Crystal  Space group  Case  Theory  Result
Nd3TaO7  No. 20  temperature: 300  Boltzmann equation in PET-OMat, on a structure that the potential relaxed and DFT didn't  ratio of coherences' conductivity κC to total lattice thermal conductivity at 300 K (Boltzmann equation, machine-learned force field) 17 %; Γ_4ph/Γ_total of heat-carrying modes (300 K, BTE, ML potential) 5 %; MLIP-BTE mean free path Λ50 at 50% thermal conductivity accumulation at 300 K 34.1 nm
Li2SnF4  No. 12  -  r2SCAN meta-GGA  crystallographic density Dx 3.99 g cm⁻³; signed distance to the hull of all other phases (positive above) 67 meV/atom; atomization energy per atom 4.19 eV atom⁻¹